Computed values

compound; symmetry; method; result; measured
GeHgO₈P₂; C2/m; DFT-r2SCAN; "electron mass (along [101]) 0.38 m_e; electron mass (along b) 0.64 m_e; electron mass (at 4° from [10−1]) 0.67 m_e"; -
Ca2SnO2S2; C2/m; DFT-r2SCAN; "electron mass (along b) 0.80 m_e; electron mass (along c) 2.2 m_e; electron mass (normal to the bc plane) 4.1 m_e"; -
Br₆CdCsLa; P-31c; r²SCAN+rVV10; "electron mass (in the ab plane) 0.85 m_e; electron mass (along c) 4.8 m_e"; -
Cl₄OOsTl; C2/m; r²SCAN+rVV10; "electron mass (at 2° from c) 1.3 m_e; electron mass (at 2° from the normal to the bc plane) 2.5 m_e; electron mass (along b) 7.5 m_e"; -
K₂Te₄UY; P2/m; r²SCAN+rVV10; "electron mass (along b) 0.27 m_e; electron mass (at 6° from [101]) 0.56 m_e; electron mass (along [10−1]) 1.5 m_e"; -
K2Mg3SiP4; C222; DFT-r2SCAN; "electron mass (along a) 0.38 m_e; electron mass (along c) 0.38 m_e; electron mass (along b) 6.1 m_e"; -
C4H6CdClN2O4P; P-1; r²SCAN+rVV10; "electron mass (at 9° from [1−10]) 5.5 m_e; electron mass (at 18° from [111]) 35 m_e"; -
C4H8N10O4; P21/c; r²SCAN+rVV10; "electron mass (along a) 2.6 m_e; electron mass (normal to the ab plane) 16 m_e; electron mass (along b) 18 m_e"; -
O₈P₂PtSr; C2/c; DFT-r2SCAN; "electron mass (along b) 1.0 m_e; electron mass (at 20° from the normal to the ab plane) 6.8 m_e; electron mass (along [10−1]) 40 m_e"; -
CCoNa₅O₅; P2; r²SCAN+U; "electron mass (along b) 0.56 m_e; electron mass (along a) 1.2 m_e"; -
CuF₆HgRb₂; I4/mmm; DFT-r2SCAN; "electron mass (in the ab plane) 1.8 m_e; electron mass (along c) 1.5 m_e"; -
Se₄SrTl₂U; P2/m; r²SCAN+rVV10; "electron mass (at 3° from a) 1.6 m_e; electron mass (along b) 1.8 m_e; electron mass (at 3° from the normal to the ab plane) 36 m_e"; -
copper(II) hexafluorotitanate; I4/mmm; DFT-r2SCAN; electron mass (in the ab plane) 0.92 m_e; -
O₁₀P₂Ti₂Zn; Fdd2; DFT-r2SCAN; "electron mass (along c) 7.1 m_e; electron mass (along a) 7.4 m_e"; -
K3Mn2Br2F5; I4/mmm; r²SCAN+U; "electron mass (in the ab plane) 0.50 m_e; electron mass (along c) 0.43 m_e"; -
Li₃Se₈Sm₃Zr; R-3m; r²SCAN+rVV10; "electron mass (in the ab plane) 0.45 m_e; electron mass (along c) 1.2 m_e"; -
phosphorus; P2/m; r²SCAN+rVV10; "electron mass (at 5° from [10−1]) 0.056 m_e; electron mass (at 8° from [101]) 0.18 m_e; electron mass (along b) 1.2 m_e"; P (black phosphorus, Cmce): electron mass = 0.33 m_e (single crystal, cyclotron mass, field perpendicular to ac plane, 10.4 meV, cyclotron resonance)
BaBrO₂Tl; Cmcm; DFT-r2SCAN; "electron mass (along a) 0.56 m_e; electron mass (along b) 0.57 m_e; electron mass (along c) 0.60 m_e"; -
CdCl₆MgRb₂; R-3m; r²SCAN+rVV10; "electron mass (in the ab plane) 0.42 m_e; electron mass (along c) 0.96 m_e"; -
Ca₃Cl₈Li₂; Cmce; r²SCAN+rVV10; "electron mass (along a) 0.85 m_e; electron mass (along b) 1.5 m_e; electron mass (along c) 1.9 m_e"; -
Cr₂GaInO₆; R3; r²SCAN+U; "electron mass (in the ab plane) 1.6 m_e; electron mass (along c) 2.4 m_e"; -
Cs₂HgRb₂Sb₂; R-3m; r²SCAN+rVV10; "electron mass (in the ab plane) 0.30 m_e; electron mass (along c) 0.29 m_e"; -
RbYVBr6; P-31c; r²SCAN+U+rVV10; "electron mass (in the ab plane) 7.9 m_e; electron mass (along c) 30 m_e"; -
GaLi₃Rb₂S₄; Ibam; DFT-r2SCAN; "electron mass (along c) 0.39 m_e; electron mass (along b) 0.43 m_e; electron mass (along a) 0.55 m_e"; -
BiInSr; P3m1; r²SCAN+rVV10; "electron mass (in the ab plane) 0.23 m_e; electron mass (along c) 0.35 m_e"; -
BrCl₃Cr₂; Pm; r²SCAN+U+rVV10; "electron mass (along b) 1.0 m_e; electron mass (along c) 1.7 m_e"; -
Cl₅NaTc; C2/c; r²SCAN+rVV10; "electron mass (along c) 0.61 m_e; electron mass (normal to the bc plane) 33 m_e"; -
MgMnI4; R-3m; r²SCAN+U+rVV10; electron mass (in the ab plane) 0.80 m_e; -
As₂CeSr; P6₃/mmc; r²SCAN+rVV10; "electron mass (in the ab plane) 41 m_e; electron mass (along c) 16 m_e"; -
BrTe₂ThTl; P2₁/m; r²SCAN+rVV10; "electron mass (along b) 0.47 m_e; electron mass (along a) 1.7 m_e"; -
KO₄PaRb₂; P2/m; DFT-r2SCAN; "electron mass (along b) 2.2 m_e; electron mass (at 9° from [101]) 6.0 m_e; electron mass (at 12° from [10−1]) 10 m_e"; -
Ag₂Na₂NpSe₄; C2/m; DFT-r2SCAN; "electron mass (along b) 4.2 m_e; electron mass (at 15° from the normal to the bc plane) 5.9 m_e; electron mass (at 15° from c) 11 m_e"; -